Simulation summary

formula; space group; system; functional; remark; result
Sr2GeTe2S2; No. 11; p-type carriers; HSE06 with spin–orbit coupling; -; S (600 K, doping 1e+21 cm⁻³) 40 uV/K
Cs3Ag2ScF9; P-3m1; -; HSE06 hybrid DFT; -; theoretical electronic band gap 0.28 eV
BaEu2(PO4)2; No. 166; -; r2SCAN with spin–orbit coupling; -; "Eu orbital moment for magnetization along the c axis -0.007 μ_B; local orbital moment on Eu for spin quantisation along the a axis -0.012 μ_B"
Zr2Co2Au; No. 127; -; r2SCAN meta-GGA; -; "EFG V_zz (Au) 30.7 ×10²¹ V/m²; (V_xx − V_yy)/V_zz at the Au site 0.00; size of the Au NMR quadrupolar coupling C_Q 406 MHz; position of the highest-frequency peak in the gold NQR spectrum 203 MHz"
TlMnBr4; P-1; -; r2SCAN with spin–orbit coupling; -; "Mn orbital magnetic moment (spin quantization axis along [1 0.59 −0.16]) 0.042 μ_B; Mn orbital magnetic moment (spin quantization axis along [1 −0.51 0.10]) 0.026 μ_B"
SrHfSi3O9; No. 188; Nb_Hf; r2SCAN with HSE06 band edges; -; "charge-state transition level (+1/0) referenced to the VBM 4.24 eV; charge-state transition level (+1/0) under the CBM 2.31 eV; charge-state transition level (0/-1) under the CBM 1.09 eV"
AlSiP; No. 156; O_P, 1b site (1/3, 2/3, 0.09); HSE06 hybrid DFT; further charges may be stable; "charge-state transition level (+1/0) referenced to the VBM 1.19 eV; charge-state transition level (+1/0) under the CBM 0.46 eV"
Y3ONS2; No. 12; V_S, Wyckoff position 4i (0.22, 0, 0.15), at the chemical potential limit that most favours the defect; r2SCAN with HSE06 band edges; further charges may be stable; defect formation energy at mid-gap 0.94 eV
K6Si2O7; P21/c; As on Si's site, in the growth that favours it most; r2SCAN with HSE06 band edges; -; defect formation energy at mid-gap 0.86 eV
Ti2PdAl; No. 123; -; r2SCAN meta-GGA; -; "AFM ordering temperature (T_N) 146 K; asymptotic Curie temperature 250 K"
MnIr3; No. 47; -; r2SCAN meta-GGA; -; (V_xx − V_yy)/V_zz at the Mn site 0.20
YRh2 (100)/SiO2 (100) [I-42d] interface; -; -; r2SCAN+rVV10; this method failed a lab check: work of separation; W_sep 1.89 J m-2